Simulation summary

At the r²SCAN+rVV10 level, rhombohedral As2 Hg1 K4 (R-3m, #166) shows a mass per unit volume of 3.23 g/cm3, an energy relative to the most stable decomposition products of -67 meV/atom and an atomization energy per atom of 2.06 eV/atom. At the r2SCAN meta-GGA level, orthorhombic Ba2 O4 Th1 (Pbam, #55) shows a mass per unit volume of 7.01 g/cm3, an energy relative to the most stable decomposition products of -19 meV/atom and an atomization energy per atom of 6.44 eV/atom.